## Hf5Ru3 [P4/mmm], (001) surface
RPBE results
remark: on the second side of (001), next to Hf and Ru
DFT-RPBE energy of side-by-side CO dissociation products: -5.06 eV

## Mn2VGe [Fm-3m], (110) surface
RPBE results
remark: on (110), next to Mn and V
DFT-RPBE energy of side-by-side CO dissociation products: -3.05 eV

## Li₂CuGa₂ [R3̄m], (011̄5) face
RPBE results
remark: on (01−15), C next to Cu, Ga and Li, O to Li
DFT-RPBE energy of side-by-side CO dissociation products: -0.61 eV

## Heusler Co₂FeGe [Fm3̄m], (110) face
RPBE results
remark: on (110), C next to Co and Fe, O to Co, Fe and Ge
DFT-RPBE energy of side-by-side CO dissociation products: -0.32 eV